Computed values

[rev-vdW-DF2] reaction AlH(CH3)2* → AlH(CH3)* + CH3* on Al-terminated RuAl(100) precovered with 1.9 chd per nm², 1.61 nm² cell, chd: 1,3-cyclohexadiene: Al-C distance in the transition state (breaking bond) = 3.70 Å, magnitude of the transition state's imaginary frequency (rigid slab) = 200 cm-1, net Bader charge on the adsorbate in the transition state = -0.52 e, zero-point correction to the forward barrier = -0.06 eV
[rev-vdW-DF2] reaction AlH(CH3)2* → AlH(CH3)* + CH3* on Al-terminated γ-TiAl(110) precovered with 10.2 CH3 per nm², 1.37 nm² cell (remark: the layer has a lower arrangement that the search missed; the surface itself rearranges; the layer rearranges into a higher form than its reference, and a lower one may exist; may include a further rebuilding of the surface): Al-C distance in the transition state (breaking bond) = 3.26 Å, magnitude of the transition state's imaginary frequency (rigid slab) = 241 cm-1, zero-point correction to the forward barrier = -0.01 eV
[rev-vdW-DF2] Al(CH3)F2* → AlF2* + CH3* on D0₂₃ ZrAl3(110) (Al-terminated): Al-C distance in the transition state (breaking bond) = 2.38 Å, magnitude of the transition state's imaginary frequency (rigid slab) = 74 cm-1, net Bader charge on the adsorbate in the transition state = -1.24 e, zero-point correction to the forward barrier = -0.02 eV
[rev-vdW-DF2] reaction Al(Me-amd)(CH3)2* → Al(Me-amd)(CH3)* + CH3* on Al-terminated NiAl(100), Me-amd: N,N'-dimethylacetamidinate (remark: close to its periodic image, so may depend on the cell's size): Al-C distance in the transition state (breaking bond) = 3.57 Å, magnitude of the transition state's imaginary frequency (rigid slab) = 107 cm-1, zero-point correction to the forward barrier = -0.04 eV
[rev-vdW-DF2] AlH2(CH2CHCH2)* → AlH2* + CH2CHCH2* on Al-terminated Ni2Al3(10-11) (remark: the barrier may be too low, as DFT didn't follow the whole path): Al-C distance in the transition state (breaking bond) = 2.65 Å, magnitude of the transition state's imaginary frequency (rigid slab) = 60 cm-1, net Bader charge on the adsorbate in the transition state = -2.28 e, zero-point correction to the forward barrier = -0.07 eV